formula; system; method; remark; result
5-layer stack of MoS2 in AbA BcB CbC BcB AbA stacking; anion positions in capital letters, lowest atomic plane first; LDA; not checked against measurements; "valence band edge referenced to the upper vacuum level -5.366 eV; conduction band edge with respect to the vacuum level above the slab -4.552 eV"
5-layer stack of WSe2 in AbA CaC AcA CaC AcA stacking; anion positions in capital letters, lowest atomic plane first; r2SCAN+rVV10; not checked against measurements; "absolute Γ-point VBM position (referenced to the vacuum above) -5.067 eV; contribution of layer 1 from the bottom to the valence band maximum 8 %; contribution of layer 2 from the bottom to the valence band maximum 28 %; contribution of layer 3 from the bottom to the valence band maximum 36 %; contribution of layer 4 from the bottom to the valence band maximum 23 %; contribution of layer 5 from the bottom to the valence band maximum 5 %"